Computed values

GaAl4N5 in I-4, +1% uniaxial strain along [110] by PBEsol+D3(BJ) => strain energy 0.789 meV/atom, applied uniaxial stress (σ > 0 for tension) 2.414 GPa
MgPd5Al4 in P4/mmm, -3% biaxial strain in the (100) plane by PET-OMAD-S (machine-learned potential) => strain energy 8.193 meV/atom, ⟨σ_∥⟩ (tension positive) -2.950 GPa
Rb2SbSeCl5 in I4mm, +1.12% shear strain between [110] and [001] by BEEF-vdW => strain energy 0.095 meV/atom, σ_shear 0.081 GPa
Ti5Al11 in P4mm, +3.6% uniaxial strain along [110], other dimensions held by EAM (force field) => strain energy 12.02 meV/atom, applied uniaxial stress (σ > 0 for tension) 5.787 GPa
Ga5AsSb4 in I-4, +1.5% biaxial strain in the (110) plane by DFT (r2SCAN) => strain energy 4.038 meV/atom, ⟨σ_∥⟩ (tension positive) 1.616 GPa
RbCl2 in I4/mmm, -1.5% biaxial strain in the (110) plane by PET-MAD-S 1.6 (machine-learned potential) => strain energy 1.382 meV/atom, ⟨σ_∥⟩ (tension positive) -0.447 GPa
PtNi2Cu3 in Amm2, +3.38% shear strain between [001] and [100] by EAM (force field) => strain energy 1.835 meV/atom, σ_shear 1.485 GPa
ZnSnP14 in Pnma, +3% uniaxial strain along [010] by PET-MAD-S 1.6 (machine-learned potential) => strain energy 8.278 meV/atom, applied uniaxial stress (σ > 0 for tension) 4.144 GPa
HgAsSb in P3m1, -1% biaxial strain in the (0001) plane by DFT (PBEsol) (remark: doubtful) => strain energy 1.134 meV/atom
YScNb3C4 in Cm, -2.4% biaxial strain in the (001) plane by PET-OMAD-S (machine-learned potential) => strain energy 20.53 meV/atom, ⟨σ_∥⟩ (tension positive) -10.59 GPa
Ga2AlPAs2 in Imm2, -3% biaxial strain in the (010) plane by DFT (PBEsol) => strain energy 20.48 meV/atom, ⟨σ_∥⟩ (tension positive) -5.002 GPa
Y8Te3 in C2/m, +1% biaxial strain in the (100) plane by PET-OMAD-S (machine-learned potential) => strain energy 1.732 meV/atom, ⟨σ_∥⟩ (tension positive) 0.948 GPa
LaMoN3 in P21/m, +1% biaxial strain in the (001) plane by GAM => strain energy 1.612 meV/atom, ⟨σ_∥⟩ (tension positive) 1.756 GPa
MgMnSe2 in P-4m2, -1% biaxial strain in the (001) plane by PET-OMat-S (machine-learned potential) => strain energy 0.677 meV/atom, ⟨σ_∥⟩ (tension positive) -0.411 GPa
Cd3HgS4 in Amm2, -0.75% biaxial strain in the (010) plane by PET-OMAD-S (machine-learned potential) => strain energy 0.762 meV/atom, ⟨σ_∥⟩ (tension positive) -0.614 GPa
GaBN2 in P3m1, +2% biaxial strain in the (0001) plane by MACE-MPA-0 (machine-learned potential) => strain energy 8.839 meV/atom, ⟨σ_∥⟩ (tension positive) 7.944 GPa